Calculated properties

In2Te5 (Cmc21); PBE0@PBE; calculated direct band gap 2.103 eV
Be3MgO4 (Cm), (010) surface, 4.3 Å thick film; PBE0@PBE; IP 7.53 eV
ZrHf2CN2 (P3m1), neutral hafnium-on-zirconium antisite, calculated in a cell of 24 atoms; r2SCAN+SOC; density of states N(E) averaged over approximately EF ± 0.4 eV 0.272 states/eV per atom
GaAlAsSb (R3m), (11-20) surface, 6.3 Å film; GGA-PBE; average nearest-neighbour interatomic distance 2.530 Å; geometric slab thickness excluding atomic radii 4.952 Å; minimum nearest-neighbour distance 2.463 Å
NaK2Cl3 (P-3m1), cesium at the potassium position, substituted fraction x = 1/8; r²SCAN (remark: doubtful: it includes the strain energy of another functional's geometry); substitution energy E_sub 0.32 eV
Cu2Pt (I4/mmm), (100) surface, 6.9 Å thick film; rev-vdW-DF2; density of states N(E) averaged over approximately EF ± 0.2 eV 0.507 states/eV per atom
Mo2SSe2Te (P3m1), antimony at the tellurium position, substituted fraction x = 1/4; optB86b-vdW (remark: doubtful: it includes the strain energy of another functional's geometry); substitution energy E_sub 0.85 eV
In2Si25C27 (R3m), far pair; GGA-PBEsol; calculated largest gap near EF 1.133 eV; calculated energy of the lowest unoccupied state relative to the highest occupied state 0.000 eV
ZrGeSi (F222), (110) surface, 8.9 Å thick film; DFT-LDA; vacuum work function 4.16 eV
GaAl5N6 (P31m), (10-10) surface, 9.4 Å thick film; r²SCAN; calculated direct band gap 3.362 eV
ordered In1.5Ga0.5O3 (R3), molybdenum at the indium position (site 2 of 3), substituted fraction x = 1/12; GGA-PBEsol; substitution energy E_sub 0.90 eV
FeLiP (P4/nmm); rev-vdW-DF2; density of states N(E) averaged over approximately EF ± 0.4 eV 0.507 states/eV per atom
Ta2WMoSe8 (Pmm2), neutral Se vacancy (next to 2 Mo and 1 Ta), 24-atom cell; LAK (remark: doubtful); density of states N(E) averaged over approximately EF ± 0.4 eV 0.378 states/eV per atom
ZrHfSrBaO6 (Pmmm); GGA-PBEsol; V/N 14.2 Å3/atom
TiZrHfGeO8 (I-4); r²SCAN; aggregate shear-wave velocity VS 2.881 km s⁻¹; elastic-constant Debye temperature TD 441.9 K
CsCl-type AlPd, (110) surface, 10.8 Å thick film; GGA-PBE; vacuum work function 4.74 eV